Calculated properties

| Formula | Symmetry | System | Functional | Remark | Result |
|---|---|---|---|---|---|
| dizirconium silicide (Zr2Si) | No. 140 | ε_biax = +1.6% in the (001) plane | DFT (r2SCAN) | - | mean density of states in a window of roughly ±0.2 eV centred on E_F 0.433 states/eV per atom; total energy per atom referenced to zero strain 8.286 meV per atom; ⟨σ_∥⟩ (tension positive) 4.205 GPa |
| Sc2ZrAgCu2Al3 | No. 38 | - | DFT (PBEsol) | - | mean density of states in a window of roughly ±0.2 eV centred on E_F 0.691 states/eV per atom; VRH shear modulus G 49.35 GPa; aggregate Young's modulus Y (VRH) 128.8 GPa; isotropic Poisson ratio (VRH) 0.305; longitudinal wave speed c_L in a polycrystal 5.713 km/s; speed of sound (shear waves, polycrystal) 3.024 km/s |
| L12-ordered Au3Cu | - | - | WC | doubtful: the k-mesh, or the interpolation on it, may be too coarse | mean density of states in a window of roughly ±0.2 eV centred on E_F 0.327 states/eV per atom; Fermi velocity averaged over the Fermi surface 8.290 10⁵ m/s |
| MoCu4Al | Cmmm | - | DFT (PBEsol) | - | mean density of states in a window of roughly ±0.2 eV centred on E_F 0.514 states/eV per atom; VRH shear modulus G 61.51 GPa; aggregate Young's modulus Y (VRH) 164.9 GPa; orientationally averaged unscreened plasma frequency 4.188 eV; orientationally averaged ρλ figure of merit 12.24 10⁻¹⁶ Ω m²; isotropic Poisson ratio (VRH) 0.341 |
| BaGa2Ge2 | No. 139 | with the lattice vectors of BaSn2Ge2 | DFT-LDA | - | mean density of states in a window of roughly ±0.2 eV centred on E_F 0.602 states/eV per atom |
| PdCuSn2 | Fm-3m | - | DFT (PBEsol) | - | mean density of states in a window of roughly ±0.2 eV centred on E_F 0.480 states/eV per atom; Fermi velocity averaged over the Fermi surface 9.238 10⁵ m/s; elastic stiffness coefficient c11 106.0 GPa; elastic stiffness coefficient c12 101.9 GPa; elastic stiffness coefficient c44 -2.87 GPa |
| TaPt | P4/nmm | - | optB88-vdW | - | mean density of states in a window of roughly ±0.2 eV centred on E_F 0.479 states/eV per atom; Fermi velocity averaged over the Fermi surface 5.514 10⁵ m/s |
| C2Si3 | No. 12 | - | optPBE-vdW | - | mean density of states in a window of roughly ±0.2 eV centred on E_F 0.118 states/eV per atom |
| WRu2Zn | No. 225 | - | WC | - | mean density of states in a window of roughly ±0.2 eV centred on E_F 0.156 states/eV per atom; Fermi velocity averaged over the Fermi surface 5.142 10⁵ m/s |
| Sc3RuGa3Ge2 | P-62m | - | DFT (r2SCAN) | - | mean density of states in a window of roughly ±0.2 eV centred on E_F 0.247 states/eV per atom |
| Tl4AsBi3 | No. 215 | - | hybrid DFT (HSE06) | - | mean density of states in a window of roughly ±0.2 eV centred on E_F 0.146 states/eV per atom |
| Mg4Pt2GaSi | No. 187 | - | DFT (r2SCAN) | - | mean density of states in a window of roughly ±0.2 eV centred on E_F 0.145 states/eV per atom |
| WVS2Se2 | No. 156 | - | rVV10 | - | mean density of states in a window of roughly ±0.2 eV centred on E_F 0.271 states/eV per atom; electron spin polarization in an energy window around E_F -56.87 %; VRH shear modulus G 30.47 GPa; aggregate Young's modulus Y (VRH) 76.44 GPa; elastic stiffness coefficient c11 174.3 GPa; elastic stiffness coefficient c12 46.38 GPa |
| RuCo5 | No. 65 | - | r²SCAN+rVV10 | - | mean density of states in a window of roughly ±0.2 eV centred on E_F 0.691 states/eV per atom; electron spin polarization in an energy window around E_F -51.38 %; maximum atom-resolved spin moment 1.999 Bohr magnetons |
| TiTe2 | P63/mmc | - | DFT-LDA | - | mean density of states in a window of roughly ±0.2 eV centred on E_F 0.836 states/eV per atom |
| Ta2Cu2Si2AsP | No. 99 | - | AM05 | - | mean density of states in a window of roughly ±0.2 eV centred on E_F 0.368 states/eV per atom |
| Ag4Al3 | No. 71 | ε_biax = +2% in the (001) plane | WC | - | mean density of states in a window of roughly ±0.2 eV centred on E_F 0.286 states/eV per atom |
| FeCoNi2 | P4/mmm | +1% biaxial strain in the (001) plane | SCAN | - | mean density of states in a window of roughly ±0.2 eV centred on E_F 0.542 states/eV per atom; Fermi velocity averaged over the Fermi surface 4.337 10⁵ m/s; electron spin polarization in an energy window around E_F -48.45 %; maximum atom-resolved spin moment 3.013 Bohr magnetons |
| Cd2AuAg | No. 225 | - | hybrid DFT (HSE06) | - | mean density of states in a window of roughly ±0.2 eV centred on E_F 0.220 states/eV per atom; Fermi velocity averaged over the Fermi surface 16.57 10⁵ m/s |
| Rb2AuBr3Cl | No. 38 | - | DFT (PBEsol) | - | mean density of states in a window of roughly ±0.2 eV centred on E_F 0.425 states/eV per atom; VRH shear modulus G 6.38 GPa; aggregate Young's modulus Y (VRH) 16.13 GPa; isotropic Poisson ratio (VRH) 0.263; longitudinal wave speed c_L in a polycrystal 2.140 km/s; speed of sound (shear waves, polycrystal) 1.213 km/s |
| HfZrCSe | No. 186 | with the lattice vectors of HfZrCS | DFT-LDA | - | mean density of states in a window of roughly ±0.2 eV centred on E_F 0.176 states/eV per atom |
| LaPdP | I41md | - | BEEF-vdW | - | mean density of states in a window of roughly ±0.2 eV centred on E_F 0.416 states/eV per atom; VRH shear modulus G 37.46 GPa; aggregate Young's modulus Y (VRH) 99.82 GPa; elastic stiffness coefficient c11 155.7 GPa; elastic stiffness coefficient c12 67.54 GPa; elastic stiffness coefficient c13 68.94 GPa |
| ZrV4Hf | No. 216 | - | DFT (r2SCAN) | - | mean density of states in a window of roughly ±0.2 eV centred on E_F 2.173 states/eV per atom |
| ZnPt2In | No. 25 | - | SCAN | - | mean density of states in a window of roughly ±0.2 eV centred on E_F 0.250 states/eV per atom; Fermi velocity averaged over the Fermi surface 11.36 10⁵ m/s |